Simulation summary

Formula  System  Method  Remark  Result
InGaZnO₄ (amorphous, quench rate = 3 K/ps)  O atom (bonded to 2 In and 1 Ga; to 2 In, 1 Ga and 1 Zn without the defect; 2.42 Å from the defect) at an O vacancy holding one H (charge -1; as H on metal; the missing O was bonded to 3 In; nearest metals In at 1.6 Å, In at 2.1 Å, In at 2.2 Å, Ga at 2.9 Å and Ga at 3.5 Å)  r²SCAN  such values missed their lab check; a learned potential made the glass; metals trap two of the electrons, and in HSE06 such forms are almost never as stable as charge +1  ¹⁷O C_Q 3.69 MHz; quadrupole asymmetry parameter η 0.26
a-In–Ga–Zn–O with cation ratio In:Ga:Zn = 2:1:1  O atom (bonded to 2 In and 1 Ga at 1.87 to 2.17 Å) (the lower in coupling of 2 such), defect-free, quenched sample 7  r²SCAN  such values missed their lab check; a learned potential made the glass  ¹⁷O C_Q 4.04 MHz; quadrupole asymmetry parameter η 0.69
a-In–Ga–Zn–O with cation ratio In:Ga:Zn = 4:2:3  O atom (bonded to 1 In and 3 Zn; 2.68 Å from the defect) at an O vacancy (charge 0; the missing O was bonded to 3 In; nearest metals In at 1.5 Å, In at 2.1 Å, In at 2.5 Å, Zn at 2.8 Å and Zn at 3.3 Å)  LAK on r2SCAN geometries  such values missed their lab check; a learned potential made the glass  ¹⁷O C_Q 1.06 MHz
a-In–Ga–Zn–O with cation ratio In:Ga:Zn = 3:1:1  O atom (bonded to 3 In and 1 Zn at 1.98 to 2.46 Å), defect-free, quenched sample 3  r²SCAN  such values missed their lab check; a learned potential made the glass  ¹⁷O C_Q 2.75 MHz; quadrupole asymmetry parameter η 0.82